Task: estimate the r²SCAN+rVV10 result for a short-circuited metal-insulator-metal stack (metal: Pt(110), insulator: wurtzite Al₀.₆₇Sc₀.₃₃N(0001)) (monodomain ferroelectric 8 cation layers thick, fcc Pt strained to be commensurate with it, less abundant cation ordered into zigzag chains, sharp interfaces) (remark: not checked against measurements).
Answer: minimum in-plane principal strain applied to the electrode to match the film (positive for tension) -6.5 % and maximum principal strain of the electrode matched to the film (tensile positive) 1.3 %